a Si dangling bond (backed by two Si and one O) with added S near the interface of HfO2/SiO2 on Si(001), 0.5 Å into the Si from interface 4, the lower (001) face of Si against SiO2 by HSE06 hybrid DFT (remark: one site in one model; the passivant also bonds to other atoms; its rebonding leaves an atom further out short of a bond) → total spin magnetic moment (q = +1) 0.00 μ_B, S–Si bond length, the shortest bond of the S atom, in charge state +1 2.144 Å, atomic charge of S in the intrinsic atomic orbital basis, charge state +1 -0.39 e
an As dangling bond (backed by two Ga and one In) with O in place of the As near the interface of Al2O3 on In0.5Ga0.5As(110), 0.6 Å into the In0.5Ga0.5As from interface 1, the upper (110) face of In0.5Ga0.5As against Al2O3 by HSE06 hybrid DFT (remark: one site in one model) → total spin magnetic moment (q = +1) 1 μ_B, O–Ga bond length, the shortest bond of the O atom, in charge state +1 1.930 Å, atomic charge of O in the intrinsic atomic orbital basis, charge state +1 -0.77 e, Hirshfeld spin population of the most spin-polarized atom, As, charge state +1 0.71 μ_B
F-decorated V_O near the interface between amorphous Al2O3 and monolayer MoS2, 1.5 Å into the amorphous Al2O3 from interface 1 by HSE06+D3(BJ) (remark: one site in one model) → total spin magnetic moment (q = +1) 0.00 μ_B, F–Al bond length, the shortest bond of the F atom, in charge state +1 1.795 Å, atomic charge of F in the intrinsic atomic orbital basis, charge state +1 -0.51 e
near-interface V_N in a pseudomorphic Al0.5Ga0.5N/GaN(0001) heterostructure, 3.5 Å into the Al0.5Ga0.5N from interface 1, the Ga face, (0001), of GaN against Al0.5Ga0.5N, at a site bonded to 2 Al + 2 Ga by HSE06 hybrid DFT (remark: one site in one model) → total spin magnetic moment (q = +2) 1 μ_B, shortest Ga···Ga separation across the vacancy, charge state +2 3.50 Å, Hirshfeld spin population of the most spin-polarized atom, Ga, charge state +2 0.17 μ_B
As vacancy decorated with 2 H near the interface of Al2O3 on an As-terminated GaAs(001) substrate, 0.7 Å into the GaAs from interface 1, the upper As-terminated (001) face of GaAs against Al2O3 by HSE06 hybrid DFT (remark: one site in one model) → total spin magnetic moment (q = +1) 0.00 μ_B
a Si dangling bond (backed by three N) with As in place of the Si near the interface of SiO2 on Si3N4, 6.8 Å into the amorphous Si3N4 from interface 1 by HSE06 hybrid DFT (remark: one site in one model) → total spin magnetic moment (q = 0) 0.00 μ_B, As–N bond length, the shortest bond of the As atom, in charge state 0 1.874 Å, atomic charge of As in the intrinsic atomic orbital basis, charge state 0 0.99 e
O vacancy near the monoclinic-ZrO2(001)/amorphous-SiO2 interface, 2.6 Å into the monoclinic ZrO2 from interface 2, at a site bonded to 4 Zr by HSE06 hybrid DFT (remark: one site in one model) → total spin magnetic moment (q = +1) 1 μ_B, shortest Zr···Zr separation across the vacancy, charge state +1 3.47 Å, Hirshfeld spin population of the most spin-polarized atom, Zr, charge state +1 0.23 μ_B
near-interface S vacancy complexed with 2 H atoms at a-SiO2/monolayer MoS2, 1.5 Å into the monolayer MoS2 from interface 1 by HSE06+D3(BJ) (remark: one site in one model) → total spin magnetic moment (q = +1) 1 μ_B, Hirshfeld spin population of the most spin-polarized atom, Mo, charge state +1 0.74 μ_B
N on Si's site near the interface of pseudomorphic Si0.75Ge0.25 on Si(001), 7.2 Å into the Si from interface 1, at a site bonded to 4 Si by HSE06 hybrid DFT (remark: one site in one model) → total spin magnetic moment (q = -1) 0.00 μ_B, N–Si bond length, the shortest bond of the N atom, in charge state -1 1.816 Å, atomic charge of N in the intrinsic atomic orbital basis, charge state -1 -0.99 e
one Cl atom on free-standing monolayer 1H-WS2 lacking two S atoms, one from each face and as near each other as possible, at the transition state for passing through by r2SCAN+rVV10 (remark: bonds of the sheet break open) → total m_spin 1 μ_B, largest antiparallel local magnetic moment (magnitude, within the PAW sphere) 0.47 μ_B, magnitude of the largest atomic moment in its PAW sphere 0.60 μ_B
O vacancy with added S near the interface of monoclinic HfO2(001) on amorphous SiO2, 0.2 Å into the monoclinic HfO2 from interface 1 by HSE06 hybrid DFT (remark: one site in one model) → total spin magnetic moment (q = 0) 0.00 μ_B, S–Si bond length, the shortest bond of the S atom, in charge state 0 2.051 Å, atomic charge of S in the intrinsic atomic orbital basis, charge state 0 -0.46 e
N_O with added H near the a-Al2O3/a-InGa3Zn2O8 interface, 0.2 Å into the amorphous InGa3Zn2O8 from interface 1 by HSE06 hybrid DFT (remark: one site in one model; the passivant doesn't stay bonded at the defect) → total spin magnetic moment (q = +2) 0.00 μ_B
Si on Ga's site with added H near the interface of Al2O3 on GaN(0001), 3.5 Å into the GaN from interface 1, the Ga face, (0001), of GaN against Al2O3 by HSE06 hybrid DFT (remark: one site in one model; the passivant doesn't stay bonded at the defect; its depth differs with its charge) → total spin magnetic moment (q = +2) 0.00 μ_B
substitutional Si on the C site near the SiO2/4H-SiC(1-100) interface, 2.1 Å into the 4H-SiC from interface 2, at a site bonded to 4 Si by HSE06 hybrid DFT (remark: one site in one model; its depth differs with its charge) → total spin magnetic moment (q = +2) 0.00 μ_B, Si–C bond length, the shortest bond of the Si atom, in charge state +2 1.899 Å, atomic charge of Si in the intrinsic atomic orbital basis, charge state +2 0.39 e
oxygen vacancy with an added sulfur atom near the interface of orthorhombic Hf0.5Zr0.5O2(100) deposited on amorphous SiO2, 0.3 Å into the orthorhombic Hf0.5Zr0.5O2 from interface 1 by HSE06 hybrid DFT (remark: one site in one model) → total spin magnetic moment (q = -1) 1 μ_B, S–Si bond length, the shortest bond of the S atom, in charge state -1 2.022 Å, atomic charge of S in the intrinsic atomic orbital basis, charge state -1 -0.40 e, Hirshfeld spin population of the most spin-polarized atom, Zr, charge state -1 0.67 μ_B
an O vacancy with added H near the interface of SiO2 on Si(001) (model 3), 0.3 Å into the Si from interface 1 by HSE06 hybrid DFT (remark: one site in one model) → total spin magnetic moment (q = +1) 0.00 μ_B, H–Si bond length, the shortest bond of the H atom, in charge state +1 1.676 Å, atomic charge of H in the intrinsic atomic orbital basis, charge state +1 -0.16 e
H-decorated V_S near the interface between amorphous HfO2 and monolayer WS2, 1.5 Å into the monolayer WS2 from interface 1 by HSE06+D3(BJ) (remark: one site in one model; the passivant doesn't stay bonded at the defect; its depth differs with its charge) → total spin magnetic moment (q = 0) 1 μ_B, H–O bond length, the shortest bond of the H atom, in charge state 0 0.968 Å, atomic charge of H in the intrinsic atomic orbital basis, charge state 0 0.35 e, Hirshfeld spin population of the most spin-polarized atom, W, charge state 0 0.46 μ_B
interstitial H near the interface of HfO2 on Ge(001), 3.9 Å into the Ge from interface 1, the upper (001) face of Ge against HfO2, bonded to 1 Ge at charge +1, bonded to 1 Ge at charge -1 by HSE06 hybrid DFT (remark: one site in one model; its depth differs with its charge) → total spin magnetic moment (q = +1) 0.00 μ_B, H–Ge bond length, the shortest bond of the H atom, in charge state +1 1.556 Å, atomic charge of H in the intrinsic atomic orbital basis, charge state +1 -0.04 e
near-interfacial O vacancy in the HfO2/InP(001) heterostructure (In-terminated substrate), 3.3 Å into the amorphous HfO2 from interface 1, the upper cation-terminated (001) face of InP against HfO2, at a site bonded to 4 Hf by HSE06 hybrid DFT (remark: one site in one model) → total spin magnetic moment (q = +2) 0.00 μ_B, shortest Hf···Hf separation across the vacancy, charge state +2 3.19 Å
interstitial O near a-SiO2 on a-InGaZnO4, model 2, 1.9 Å into the amorphous SiO2 from interface 2, bonded to 1 O at charge +1, bonded to 1 In + 1 Si at charge -2 by HSE06 hybrid DFT (remark: one site in one model) → total spin magnetic moment (q = 0) 0.00 μ_B, shortest bond distance from the O atom, to a neighboring O, charge state 0 1.454 Å, atomic charge of O in the intrinsic atomic orbital basis, charge state 0 -0.47 e
C on O's site with added H near the interface of amorphous Al2O3 on amorphous InGaZnO4, 1.2 Å into the amorphous InGaZnO4 from interface 1 by HSE06 hybrid DFT (remark: one site in one model; its depth differs with its charge) → total spin magnetic moment (q = -1) 0.00 μ_B
Ga on Si's site near the interface of Si3N4 on the polar faces of GaN, 5.6 Å into the amorphous Si3N4 from interface 1, the Ga face, (0001), of GaN against Si3N4, at a site bonded to 4 N by HSE06 hybrid DFT (remark: one site in one model) → total spin magnetic moment (q = -1) 0.00 μ_B, Ga–N bond length, the shortest bond of the Ga atom, in charge state -1 1.818 Å, atomic charge of Ga in the intrinsic atomic orbital basis, charge state -1 0.95 e
an As vacancy near the interface of HfO2 on In-terminated InAs(001), 8.1 Å into the InAs from interface 1, the upper cation-terminated (001) face of InAs against HfO2, at a site bonded to 4 In by HSE06 hybrid DFT (remark: one site in one model) → total spin magnetic moment (q = -1) 0.00 μ_B, shortest In···In separation across the vacancy, charge state -1 3.11 Å
extra Ag atom at an interstitial site near the amorphous HfO2/amorphous InGaZn4O7 interface, 3.7 Å into the amorphous InGaZn4O7 from interface 2, bonded to 4 O at charge +5, bonded to 3 O + 3 Zn at charge +1 by HSE06 hybrid DFT (remark: one site in one model) → total spin magnetic moment (q = +1) 0.00 μ_B, Ag–O bond length, the shortest bond of the Ag atom, in charge state +1 2.272 Å, atomic charge of Ag in the intrinsic atomic orbital basis, charge state +1 0.64 e
interstitial O near the interface of Al2O3 on Ge(001), 0.1 Å into the amorphous Al2O3 from interface 2, the lower (001) face of Ge against Al2O3, bonded to 1 Al + 2 Ge at charge 0, bonded to 2 Ge at charge -2 by HSE06 hybrid DFT (remark: one site in one model; its rebonding leaves an atom further out short of a bond; the defect moves or rebonds away from this site) → total spin magnetic moment (q = -2) 0.00 μ_B, O–Ge bond length, the shortest bond of the O atom, in charge state -2 1.734 Å, atomic charge of O in the intrinsic atomic orbital basis, charge state -2 -0.78 e
Pt on Si's site with added H near the interface of Si3N4 on Si(001), 3.9 Å into the Si from interface 1 by HSE06 hybrid DFT (remark: one site in one model) → total spin magnetic moment (q = -1) 0.00 μ_B
interstitial H near the SiO2/Al0.25Ga0.75N interfaces on both polar faces, 1.5 Å into the amorphous SiO2 from interface 1, the metal face, (0001), of Al0.25Ga0.75N against SiO2, bonded to 1 O at charge +1, bonded to 1 Ga at charge -1 by HSE06 hybrid DFT (remark: one site in one model) → total spin magnetic moment (q = +1) 0.00 μ_B, H–O bond length, the shortest bond of the H atom, in charge state +1 0.974 Å, atomic charge of H in the intrinsic atomic orbital basis, charge state +1 0.43 e
one B atom on free-standing monolayer h-BN with a six-atom hole (one ring) whose 6 rim atoms each carry one H, at the transition state for passing through by rev-vdW-DF2 on r2SCAN+rVV10 geometries (remark: bonds of the sheet break open; changing places with one of the sheet's atoms may be far easier) → total m_spin 1 μ_B
single F atom on free-standing 1L h-BN with a single B vacancy rimmed by 3 substitutional O atoms, where it lands by RPBE-D3(0) on r2SCAN+rVV10 geometries → total m_spin 1 μ_B
O vacancy with extra H and F, near the a-Al2O3/a-SiO2 interface, 1.2 Å into the amorphous Al2O3 from interface 1 by HSE06 hybrid DFT (remark: one site in one model) → total spin magnetic moment (q = 0) 0.00 μ_B
C on O's site with added H near the interface of amorphous HfO2 on amorphous InGaZnO4, 6.1 Å into the amorphous InGaZnO4 from interface 1 by HSE06 hybrid DFT (remark: one site in one model; its depth differs with its charge) → total spin magnetic moment (q = +4) 1 μ_B, Hirshfeld spin population of the most spin-polarized atom, Zn, charge state +4 0.33 μ_B
extra rhodium atom in amorphous SiOₓ where x = 1.5, charge 0, mean over cells by r2SCAN meta-GGA (remark: the glass is a bond-switching model) → total magnetic moment in the initial state of migration 1 μ_B, first-neighbor distance of Rh at the starting point of the migration path 2.16 Å, distortion energy of the amorphous matrix in the initial state of migration 4.04 eV